PBEsol run on rhombohedral Ce-Mn-Cu-Zn compound Ce2Mn2Cu6Zn9 in R-3m, rhombohedral finished: log₁₀(TK/K) = 2.5, empty-shell (4f⁰) fraction of cerium in the Kondo model = 10 %, energy-averaged 4f-shell hybridization (−3 eV ≤ E − EF ≤ 0) = 78 meV